Within DFT (PBEsol), the (110) surface of Pt4Pd4Zn (space group I4/mmm) (5.8 Å film) is found to have a density of electronic states g(E) within roughly 0.2 eV on either side of the Fermi level of 1.361 states/eV per atom.

Within r2SCAN meta-GGA, ZrPd7As2 (space group I4/mmm) is found to have a lattice parameter a of 4.074 Å, a lattice parameter c of 19.88 Å, a mass per unit volume of 9.924 g/cm^3, an average nearest-neighbour interatomic distance of 2.591 Å and a closest atom–atom distance of 2.526 Å.

The (100) face of Ga3Al2P5 (space group C2) (12.9 Å film) was studied in r2SCAN+D3(BJ), where its IP equals 5.1 eV.

Within r2SCAN+rVV10, a V_Sr^0 center in Sr2ZrTiO6 (space group C2/m) (30-atom cell) is found to have a computed largest spacing between adjacent energy levels near the Fermi level of 2.990 eV and a computed energy separation between the highest filled and lowest empty states of 0.000 eV.